DFT results

AlHgRbF6 (P312, no. 149) | DFT (r2SCAN) | heat of formation: -2.94 eV per atom